1. amorphous InGaO_x (In/Ga = 1/1), Ga atom (bonded to 4 O at 1.85 to 1.89 Å), non-defective cell, melt-quench realization 6: HSE06 on r2SCAN geometries (remark: such values missed their lab check; a learned potential made the glass) gallium-71 quadrupolar coupling C_Q -6.8 MHz
2. bare tetragonal SrTiO3(001), TiO2-ended, ordered monolayer of the phosphonic acid C12H27O3P (R-PO(OH)2 → RPO3H* + H*, R = dodecyl, H* on a surface anion), coverage 2.2 molecules nm⁻², 2 per surface cell: optB88-vdW on rev-vdW-DF2 geometries (remark: not checked against measurements) ΔE_rxn per molecule (vs uncoated surface + gas, negative if favourable) -4.31 eV
3. single O vacancy near where HfO2 meets the In-terminated (001) face of InP, 0.3 Å into the amorphous HfO2 from interface 1, the upper cation-terminated (001) face of InP against HfO2, at a site bonded to 1 Hf + 2 In: DFT-HSE06 (remark: one site in one model) M_tot (spin) for charge state +2 0.00 μ_B, minimum Hf-In distance across the vacancy (q = +2) 3.36 Å
4. clean Ta(110) surface, N atom (bonded to 2 H and C, and to Ta of the surface) of intact adsorbed aniline, surface concentration Γ = 0.81 nm⁻²: r2SCAN ΔSCF on r2SCAN+rVV10 geometries (remark: its lab check passed, but had no case like this) E_B(N 1s) (E_F = 0, calibrated to one experimental line) 400.80 eV
5. HF/m-WO3(001) at a coverage of 3.7 HF per nm², starting from the clean surface, cell area 1.08 nm²: r2SCAN+rVV10 valence band maximum of the slab's upper half relative to vacuum -8.32 eV, lowest unoccupied eigenvalue of the upper half of the slab, aligned to the vacuum level -6.21 eV
6. alpha-AlF3, substitutional C impurity at the F site: DD-RSH-CAM shortest C–F separation, defect charge +5 1.27 Å, C off-site displacement, q = +5 1.20 Å
7. amorphous SiO2 with 4.1 OH per nm², reaction (O)2Si(OEt)2* + H2O → (O)2Si(OH)(OEt)* + EtOH (co-reactant's ligand exchange; following O-H* + Si(OEt)4 → O-Si(OEt)3* + EtOH and then O-H* + O-Si(OEt)3* → (O)2Si(OEt)2* + EtOH; the grafted Si is bonded to two O of the surface), 1.45 nm² cell: transition-state theory on HSE06-D3(BJ)//r2SCAN+rVV10 with a CCSD(T) cluster correction (remark: r2SCAN+rVV10 missed its lab check on barriers; one patch of a glass that a learned potential made) log10 of the rate constant (s⁻¹) for reaction from the adsorbed state at 300 °C -1.3, log10 of the rate constant (s⁻¹) for reaction from the adsorbed state at 400 °C 0.3
8. hydroxylated monoclinic HfO2(-111), with 2.3 terminal OH and 2.3 bridging OH per nm², loss peak (mostly the O-H stretch of OH bonded to Hf) in the infrared difference spectrum (after less before, reacting groups only, field normal to the surface, 20 cm-1 line width) of the step O-H* + SiH3(NSi2H6) → O-SiH3* + disilazane, 1.3 nm² cell: r2SCAN+rVV10 (remark: not checked against measurements; the product may have lower forms) IR int. loss (normalized per cell, height-matched single line) 13 km/mol
9. osmium silicide (OsSi) (space group Pm-3m), freestanding [100]-oriented nanowire, 1.52 nm in diameter,, 42 atoms per unit cell, composition Os21Si21, T = 300 K, transport along the wire axis: PBEsol + non-self-consistent spin-orbit coupling on rescaled r2SCAN geometries (remark: not checked against measurements) G_ball 13.9 G₀, Sharvin conductance per unit area 0.593 ×10¹⁵ S/m², bulk-normalized ballistic conductance per area 1.67, bulk-normalized conductivity (CRTA, same τ as bulk) 0.848
10. dissociation of adsorbed Co(CO)3(NO) into adsorbed Co(CO)3 and NO on the Co/Si-terminated CoSi(100) surface bearing 12.8 H atoms per nm², A = 1.17 nm²: harmonic transition-state theory on rev-vdW-DF2 (remark: this method missed its lab check on clean surfaces' barriers; the layer rearranges into a higher form than its reference, and a lower one may exist; an adsorbed state may be short-lived; it may split as it lands; only an estimate, as no saddle converged; may be too fast, as any rise to the separated fragments isn't counted; further bonds break past the saddle) lg(k_fwd/s⁻¹) at 200 °C 5.0, lg(k_fwd/s⁻¹) at 300 °C 6.4, lg(k_fwd/s⁻¹) at 400 °C 7.5
11. TaC (space group Fm-3m), randomly placed F atoms on C sites, 12.0 per 100 lattice sites, or 24% of the C sites: DFT-PBEsol (remark: the lattice partly rebuilt itself on relaxing) typical F–F nearest-neighbor distance 2.28 Å, typical separation of F from its nearest C neighbour 2.68 Å, typical separation of F from its nearest Ta neighbour 2.11 Å, typical C–C nearest-neighbor distance 3.11 Å, typical separation of C from its nearest Ta neighbour 2.10 Å, typical Ta–Ta nearest-neighbor distance 2.93 Å
12. PtSi (space group Pnma), free-standing 1.35 nm diameter [010] nanowire, 34 atoms per repeat, as Pt17Si17: DFT-r2SCAN average change in bond distances from the unrelaxed bulk cut to the optimized geometry 0.0 %, maximum wire width measured from nucleus to nucleus 12.4 Å
13. uncoated TiN(100) substrate, ordered monolayer of the alkyne C12H5F17 (R-C≡CH → RCC* + ½ H2, R = 1H,1H,2H,2H-perfluorodecyl), coverage 3.2 molecules nm⁻², 2 per surface cell: optB88-vdW on rev-vdW-DF2 geometries (remark: this kind of calculation missed its lab check; such changes were mostly too negative; noisy by about 0.05 eV) work function change upon coating 2.30 eV
14. hexagonal La2O3 (space group P-3m1), Mn on La's site, charge +1, spin 3/2, about Cs symmetry, nucleus: O with 1 Mn at 1.79 Å and 3 La at 2.55 to 2.70 Å, 1.79 Å from the atom with the most spin, mean of 2 alike: r2SCAN on HSE06 geometries (remark: this charge is never the stable one; in a test radical the isotropic part was over 25% off the all-electron value) isotropic ¹⁷O hyperfine constant A_iso -7.29 MHz, ¹⁷O dipolar hyperfine coupling T (A∥ = a_iso + 2T) 6.36 MHz
15. w-AlN, substitutional Ru impurity at the Al site, charge -2, spin 3/2, about C3v symmetry, nucleus: N with 3 Al at 1.81 to 1.82 Å and 1 Ru at 2.21 Å, 2.21 Å from the atom with the most spin, mean of 3 alike: DFT-HSE06 isotropic hyperfine parameter A_iso of ¹⁴N 3.52 MHz, axial part b of the ¹⁴N hyperfine interaction (A∥ = a_iso + 2b) 0.50 MHz, ¹⁴N quadrupole coupling constant e²qQ/h 0.67 MHz, η 0.41, integrated spin magnetization in the atom's Voronoi volume 0.088 electrons, s-projected spin magnetization within the atom's PAW sphere 0.004 electrons
16. reaction MoCp(CO)2(NO)* + O* → MoCp(CO)(NO)* + CO2* on Mo(110) precovered with 11.4 O per nm², A = 1.75 nm²: r2SCAN+rVV10//rev-vdW-DF2 (remark: the same calculation in rev-vdW-DF2 missed its lab check on clean surfaces' barriers; the layer rearranges into a higher form than its reference, and a lower one may exist; the layer rearranges into a lower form than its reference; the layer has a lower arrangement that the search missed) reaction barrier referenced to the separately adsorbed reactants 2.29 eV
17. adsorbate-free InP(110), gain peak (mostly the umbrella of CH3 bonded to N) in the infrared difference spectrum (after less before, reacting groups only, field normal to the surface, 20 cm-1 line width) of the step SiMe3(NMe2) → SiMe3* + NMe2*, simulation cell of 1.5 nm²: r2SCAN+rVV10 (remark: not checked against measurements; the product may have lower forms) IR intensity increase ΔI per cell, as one line of the same peak height 6.7 km/mol
18. gaseous NCl, name: nitrogen monochloride: binary-encounter-Bethe (BEB) theory on G0W0 levels//ωB97X-D3(BJ) (remark: this method missed its lab check) peak electron-impact total ionization cross section (TICS) 4.85 Å²
19. F adsorbed on clean W(100), coverage 5.0 nm⁻², reaction 1/2 F2(g) → F(surface), cell area 0.80 nm²: r2SCAN+rVV10 (remark: this method missed its lab check; r2SCAN+rVV10's magnetism here may be an artefact) ΔE_r averaged over coverage from 0 to this value -4.79 eV, avg. reaction energy, initial coverage 2.5 nm⁻², final coverage as stated -4.79 eV
20. clean Ru(0001) surface, band of the antisymmetric deformation of CH3 bonded to N (mixed with the umbrella of CH3 bonded to N; the higher in wavenumber of 2 such; 2 modes per cell) at the reacting site before the step SiMe3* → SiMe2* + Me* (earlier: SiMe3(NMe2) dissociates at its bond to NMe2), simulation cell of 1.0 nm²: rev-vdW-DF2 (remark: such values missed their lab check in r2SCAN+rVV10) intensity-weighted average harmonic wavenumber 1441 cm^-1
21. aqueous conversion of [Mn(C6H4O2)2(H2O)]²⁻ (distorted trigonal bipyramidal, sextet, ligand bound by 4 phenolic O) to [Mn(C6H4O2)2]²⁻ (tetrahedral, sextet, ligand bound by 4 phenolic O), balanced by liquid water; ligand, in any protonation state: catecholate: r2SCAN-D4/SMD//B3LYP-D4 with no outer waters (remark: not checked against measurements) ΔG⦵ at 25 °C -4.2 kJ mol⁻¹
22. the reaction Ir(acac)* → Ir* + acac* on Ir(100), acac: acetylacetonate: r2SCAN+rVV10//rev-vdW-DF2 (remark: this method puts whole depositions too far uphill) ΔE of reaction with adsorbates at infinite separation 0.13 eV
23. near-interface V_O, monoclinic HfO2(001) on amorphous SiO2, 6.2 Å from interface 1 on the amorphous SiO2 side: DFT-HSE06 (remark: one site in one model; a metastable level; this method missed its lab check) (+1/0) charge transition level above the VBM of monoclinic HfO2 1.14 eV
24. amorphous In-Ga-Zn oxide (In:Ga:Zn = 3:1:1), In atom (bonded to 5 O; 2.89 Å from the defect) at interstitial H (charge +1; as a hydroxyl; nearest metals Zn at 2.4 Å, Zn at 2.4 Å, In at 2.7 Å, In at 2.9 Å and Ga at 3.0 Å): HSE06 on r2SCAN geometries (remark: such values missed their lab check, which had only other elements; a learned potential made the glass) ¹¹⁵In C_Q 177 MHz
25. ordered In0.25Al0.75As (space group P-43m), Ti interstitial, chemically ordered alloy: r2SCAN with HSE06 band edges (remark: a lower state may be missing; less sure for a partly filled d or f shell; a charge may not be stable; an unsure finite-size correction) (3+/4+) CTL above the VBM 0.13 eV, (3+/4+) CTL below the CBM 2.02 eV, (2+/3+) CTL above the VBM 0.17 eV, (2+/3+) CTL below the CBM 1.98 eV
26. sulfur grain-boundary diffusion along the CSL Σ5 (310)[001] symmetric tilt boundary in face-centred cubic gold: DFT-PBEsol (remark: the same calculation in r2SCAN missed its lab check; may depend on the cell's width) migration energy of the S–vacancy pair on Au sites along [1-30] 0.81 eV
27. amorphous InGaO_x (In/Ga = 1/2), O atom (bonded to 1 In and 2 Ga; 3.83 Å from the defect) at an O vacancy (charge 0; the missing O was bonded to 1 In and 2 Ga; nearest metals Ga at 1.6 Å, In at 1.7 Å, Ga at 1.9 Å, Ga at 3.0 Å and Ga at 3.4 Å): HSE06 on r2SCAN geometries (remark: such values missed their lab check; a learned potential made the glass) ¹⁷O QCC (C_Q) 5.44 MHz
28. ordered Hf0.5Zr0.5O2 (space group Pc), substitutional La impurity at the Zr site paired with a substitutional Y impurity at the Hf site, polar orthorhombic phase, Hf and Zr in alternate (001) planes, charge -1, spin 1/2, about C1 symmetry, nucleus: O with 1 O at 2.08 Å, 2 Hf at 2.19 to 2.34 Å and 2 Zr at 2.21 to 2.27 Å, 2.08 Å from the atom with the most spin: PBEsol on HSE06 geometries (remark: this charge is never the stable one) isotropic ¹⁷O hyperfine constant A_iso -46.9 MHz, ¹⁷O dipolar hyperfine coupling T (A∥ = a_iso + 2T) -55.1 MHz, oxygen-17 quadrupole coupling constant (QCC) -5.11 MHz, integrated spin magnetization in the atom's Voronoi volume 0.349 electrons
29. bare p(2×2)-reconstructed Si0.5Ge0.5(100) with buckled dimers, etch step (*Ge)2(*SiF)GeF → (*Ge)2GeF2 + *Si (F moving from its neighbour; once the site has reacted with 1 F2), in-plane cell area of 1.22 nm²: r2SCAN+rVV10 (remark: one random arrangement of the alloy; so low a frequency is only rough) lower-bound value of the transition structure's imaginary frequency 123 cm^-1
30. ZnF2(110) slab with one more ZnF2 unit, reaction Zn(OCH3)2* → Zn(OCH3)2(g) at the added Zn atom (originally bonded to 5 F), cell area 1.65 nm²: ωB97M-V//r2SCAN+rVV10 (remark: not checked against measurements) desorption energy of the etching product 2.98 eV
31. HNMe2 adsorbed on GaN(0001), with three F for every four top Ga atoms, molecular adsorbate, areal density 0.95 nm⁻²: r2SCAN+rVV10 (remark: the slab has an unscreened polarization field; a bond of the surface opens) surface distortion energy 1.20 eV, E_def(adsorbate) 0.11 eV, interaction energy between the deformed adsorbate and the deformed surface -3.72 eV, nonlocal dispersion contribution to the adsorption energy -0.34 eV
32. Ba/Mo co-doped tetragonal HfO2 (P42/nmc) with 3.12% Ba and 3.12% Mo on the cation sites, zero pressure, one Hf30BaMoO64 SQS: r2SCAN+rVV10 (remark: not checked against measurements) pseudocubic short-axis length 5.078 Å, intermediate axis length of the pseudocubic unit cell 5.087 Å, longest edge of the pseudocubic cell 5.222 Å